DFT results

formula, symmetry, case, method, remark, a-axis lattice thermal conductivity of a single 100 nm grain [W/m-K], grain-interior phonon thermal conductivity parallel to b at 100 nm grain size [W/m-K], lattice contribution to the thermal conductivity along c within one grain of size 100 nm [W/m-K]
marcasite-type OsP2, Pnnm, evaluated at temperature T = 600 K, r2SCAN, -, 9.7, 10, 11
SnP2N4, Cmm2, evaluated at temperature T = 300 K, r2SCAN, -, 4.5, 4.2, 4.2
BeZnGe2As4, I-42m, evaluated at temperature T = 600 K, r2SCAN, -, 7.0, 7.0, 4.8
Sr4OI6, P63mc, evaluated at temperature T = 300 K, r2SCAN+rVV10, -, 0.47, 0.47, 0.56
HgGeTe, P3m1, at 300 K, r2SCAN+rVV10, "metallic, and in good metals electrons carry most of the heat; the lattice part leaves out scattering by electrons, so may be too high", 1.0, 1.0, 0.73
LiSr3Be3(BO3)3F4, R3m, evaluated at temperature T = 300 K, r2SCAN, -, 1.7, 1.7, 1.4
KNiP3O9, R3, evaluated at temperature T = 300 K, r2SCAN+U, -, 1.9, 1.9, 3.7
TaOI2, C2/m, evaluated at temperature T = 600 K, r2SCAN+rVV10, -, 0.60, 9.4, 4.2
Ag2BiInS4 (silver bismuth indium sulfide), Pmn21, evaluated at temperature T = 300 K, r2SCAN+rVV10, -, 0.64, 0.30, 0.38
Al2O3, Pbcn, at 300 K, r2SCAN, -, 13, 16, 14
Cu3TaTe2Se2, Cmm2, evaluated at temperature T = 300 K, r2SCAN+rVV10, -, 2.7, 2.4, 2.3
CsBeCrSe3 (cesium beryllium chromium selenide), Cmcm, evaluated at temperature T = 300 K, r2SCAN+rVV10, -, 4.6, 0.69, 2.1